Computed values

Sr5V3O13 (P63/m)
functional: r2SCAN
maximum magnetic moment on an individual atom: 0.89 Bohr magnetons
volume magnetization μ0M: 0.00 T
energetic preference for ferromagnetism over the lowest-lying alternative ordering: -5 meV per magnetic atom

TiNi2Cu (Pmmn), (001) surface
functional: the study of adsorption in HSE06+D4 (starting from r2SCAN's structures)
E_ads(O) from HSE06+D4: -1.21 eV
E_ads(N) from HSE06+D4: -1.07 eV
E_ads(N) − E_ads(O) (HSE06+D4): 0.14 eV

Rh₂NbAl (P4/mmm, #123)
functional: r2SCAN
magnetic moment per atom: 0.00 μ_B/atom

CsPdTe (C2/m, #12)
functional: r2SCAN
K0: 19 GPa